Computed values

GAM gives tetragonal SnGeO4 (I41md, tetragonal) (remark: doubtful: it includes the strain energy of another functional's geometry) a formation energy of -1.4 eV per atom.

vdW-DF-C09 gives Y2Si2CN6 (Immm) (remark: doubtful: the cell and its end members may not have kept one structure) an energy of mixing from Y2C3N6 and Y2Si3N6 in the C2/m structure of 281.2 meV/atom.

r2SCAN meta-GGA predicts that triclinic aluminum gallium oxide Al3GaO4 (P1, triclinic) (-1.2% uniaxial deformation along [001]) has a volume of 15 Å³ per atom.

PBEsol on HSE06 bands+SOC predicts that InAl3N4 (P3m1) has a hole mobility at 300 K (in the basal plane) of 37.22 cm²/(V s), a hole mobility at 300 K (along c) of 0.015 cm²/(V s), a hole mobility at 300 K (in the strained plane, on average) of 37.22 cm²/(V s) and a hole mobility at 300 K (normal to the strained plane) of 0.015 cm²/(V s).

rev-vdW-DF2 predicts that tetragonal calcium lanthanum gallium nitride Ca2LaGaN (P4/mmm, tetragonal) has a density of states within about 0.2 eV of the Fermi level of 1.014 states/eV per atom.

HISS+SOC gives tetragonal sodium nickel tin telluride Na2NiSnTe4 (I-4, tetragonal) a calculated band gap of 1.1 eV.

r2SCAN meta-GGA gives trigonal YBiO2S (P3m1, trigonal) (remark: without LO-TO splitting) a highest zone-center phonon frequency of 442 cm⁻¹.

PET-MAD-S 1.6 (machine-learned potential) gives LiAgGa2S4 (I-4) an elastic constant C44 of 29.20 GPa, a Poisson's ratio (Hill average) of 0.326, a longitudinal speed of sound in a polycrystal of 4.612 km/s, a transverse speed of sound in a polycrystal of 2.345 km/s and an elastic Debye temperature of 284.4 K.

DFT (PBEsol) predicts that rhombohedral Sr-Ir-Ni-Zn compound SrIrNiZn (R3m, rhombohedral) has a bulk modulus of 83 GPa.

DFT-LDA predicts that rhombohedral Ba-Sr-Ag-Zn compound BaSrAgZn (R3m, rhombohedral) (remark: doubtful) has a mean Fermi velocity of 4.416 10⁵ m/s.

DFT (PBEsol) predicts that K2CaI4 (C2/m) has a formation energy of -1.7 eV per atom.

MACE-MPA-0 (machine-learned potential) gives monoclinic Mg4Se3Te (Cm, monoclinic) a formation energy of -1.2 eV per atom.

HSE12s predicts that orthorhombic zinc mercury selenide ZnHg3Se4 (Amm2, orthorhombic) has a volume of 28 Å³ per atom.

DFT (PBEsol) gives tetragonal lithium copper vanadium selenide LiCu2VSe4 (P-42m, tetragonal) a volume of 23 Å³ per atom.

optPBE-vdW gives tetragonal Pt-In-Ga compound Pt2InGa (P4/mmm, tetragonal) a volume of 17 Å³ per atom.

BEEF-vdW predicts that Ti3S2Se4 (P3m1) has a density of states within about 0.2 eV of the Fermi level of 0.290 states/eV per atom.